Formula & Space group & Functional & Result & experimental value \\
\hline
monoclinic NbTi$_{2}$Te$_{5}$Se & Cm & r²SCAN+rVV10 & mass density 6.136 g/cm3; average nearest-neighbor distance 2.695 Å; lattice constant a 17.40 Å; lattice parameter b 3.691 Å; c lattice constant 8.149 Å; conventional unit cell angle β 110.5 degrees & - \\
orthorhombic LuAlLa$_{6}$O$_{2}$ (lutetium aluminum lanthanum oxide) & Pmma & r2SCAN & mass density 6.655 g/cm3; average nearest-neighbor distance 2.741 Å; lattice constant a 7.226 Å; lattice parameter b 5.090 Å; c lattice constant 14.48 Å; average distance between Al and its 12 nearest neighbours 3.583 Å & - \\
monoclinic Sr$_{4}$Si$_{3}$GeF$_{4}$ & Pm & HSE06 & mass density 3.966 g/cm3; average nearest-neighbor distance 2.482 Å; lattice constant a 6.953 Å; lattice parameter b 4.013 Å; c lattice constant 9.054 Å; conventional unit cell angle β 104.8 degrees & - \\
monoclinic Cs$_{2}$GeBr$_{3}$Cl$_{2}$I & Cm & r2SCAN & mass density 4.000 g/cm3; average nearest-neighbor distance 2.756 Å; lattice constant a 10.63 Å; lattice parameter b 11.01 Å; c lattice constant 7.616 Å; conventional unit cell angle β 133.7 degrees & - \\
CdHgSnSiP4 & Ama2 & r2SCAN & mass density 5.181 g/cm3; average nearest-neighbor distance 2.346 Å; lattice constant a 8.221 Å; lattice parameter b 8.191 Å; c lattice constant 11.11 Å; average distance between Hg and its 4 nearest neighbours 2.519 Å & - \\
CaWO4 & P2/c & PBEsol & mass density 6.285 g/cm3; average nearest-neighbor distance 1.916 Å; lattice constant a 5.151 Å; lattice parameter b 5.737 Å; c lattice constant 5.161 Å; conventional unit cell angle β 94.03 degrees & CaWO4 (scheelite, I41/a): density 6.062 g/cm³ \\
monoclinic Pd$_{3}$NiSi$_{4}$ (palladium nickel silicide) & Pm & r2SCAN & mass density 7.217 g/cm3; average nearest-neighbor distance 2.378 Å; lattice constant a 5.480 Å; lattice parameter b 3.417 Å; c lattice constant 6.026 Å; conventional unit cell angle β 90.18 degrees & - \\
monoclinic TiZr$_{2}$TaSe$_{8}$ (titanium zirconium tantalum selenide) & C2/m & r²SCAN+D3(BJ) & mass density 6.097 g/cm3; average nearest-neighbor distance 2.597 Å; lattice constant a 13.88 Å; lattice parameter b 3.642 Å; c lattice constant 12.66 Å; conventional unit cell angle β 117.4 degrees & - \\
tetragonal Sb$_{2}$Ga$_{2}$O$_{4}$SeS & I4mm & PBEsol & mass density 5.848 g/cm3; average nearest-neighbor distance 2.111 Å; lattice constant a 5.287 Å; c lattice constant 11.34 Å; average S nearest-neighbor distance 2.233 Å; average Se nearest-neighbor distance 2.320 Å & - \\
BaSrAg2Sb2Se6 & Pm & PBEsol & mass density 6.069 g/cm3; average nearest-neighbor distance 2.802 Å; lattice constant a 8.434 Å; lattice parameter b 4.189 Å; c lattice constant 9.259 Å; conventional unit cell angle β 104.4 degrees & - \\
monoclinic Hf$_{3}$Zr$_{3}$C$_{2}$P$_{2}$ & Cm & r2SCAN & mass density 9.140 g/cm3; average nearest-neighbor distance 2.354 Å; lattice constant a 10.97 Å; lattice parameter b 3.444 Å; c lattice constant 8.611 Å; conventional unit cell angle β 90.02 degrees & - \\
monoclinic Sr$_{2}$GeAs$_{2}$ & P2$_{1}$/c & r2SCAN & mass density 4.723 g/cm3; average nearest-neighbor distance 2.685 Å; lattice constant a 8.446 Å; lattice parameter b 9.294 Å; c lattice constant 7.402 Å; conventional unit cell angle β 105.7 degrees & - \\
orthorhombic Sr$_{2}$NiRu$_{3}$Ge$_{4}$ (strontium nickel ruthenium germanide) & C222 & r2SCAN & mass density 7.270 g/cm3; average nearest-neighbor distance 2.596 Å; lattice constant a 5.952 Å; lattice parameter b 10.67 Å; c lattice constant 5.951 Å; average distance between Ru and its 4 nearest neighbours 2.419 Å & - \\
tetragonal Cs$_{3}$NaLa$_{2}$Ru$_{2}$O$_{12}$ & P$\bar{4}$m2 & r2SCAN & mass density 5.697 g/cm3; average nearest-neighbor distance 2.163 Å; lattice constant a 6.082 Å; c lattice constant 8.616 Å; average distance between Cs and its 12 nearest neighbours 3.069 Å; average distance between Na and its 12 nearest neighbours 3.012 Å & - \\
tetragonal ordered Ta$_{0.25}$Nb$_{0.75}$Ru & I4/mmm & r2SCAN & mass density 11.37 g/cm3; average nearest-neighbor distance 2.743 Å; lattice constant a 6.103 Å; c lattice constant 6.776 Å; average distance between Ta and its 14 nearest neighbours 2.924 Å; average distance between Nb and its 14 nearest neighbours 2.924 Å & - \\
orthorhombic CdHg$_{2}$Se$_{3}$ (cadmium mercury selenide) & Cmc2$_{1}$ & r2SCAN & mass density 7.049 g/cm3; average nearest-neighbor distance 2.666 Å; lattice constant a 13.09 Å; lattice parameter b 7.561 Å; c lattice constant 7.145 Å; average distance between Cd and its 4 nearest neighbours 2.661 Å & - \\